DFT results

r²SCAN+rVV10 gives orthorhombic Nb2B3(010) on cubic Cu3NbSe4(110) (remark: this method failed a lab check: work of separation) a separation work of 2.41 J/m2.
r²SCAN+rVV10 gives I41/amd Sn(100) on P4/mmm MnPt(110), fit 2 a separation work of 2.41 J/m2, a shortest nearest-neighbor distance across the interface of 2.75 Å and a contact potential difference Φ(Sn) − Φ(MnPt) of -0.462 eV.
r²SCAN+rVV10 predicts that bcc Cr(110) on hexagonal Mn5Ge3(10-10) has a separation work of 4.08 J/m2, a shortest nearest-neighbor distance across the interface of 2.39 Å and a contact potential difference Φ(Cr) − Φ(Mn5Ge3) of 0.0972 eV.
r²SCAN+rVV10 gives Pmn21 Ag3AsS4(010) on Fm-3m CaF2(111) a separation work of 0.338 J/m2, a shortest nearest-neighbor distance across the interface of 2.64 Å and an interface dipole potential of 0.517 eV.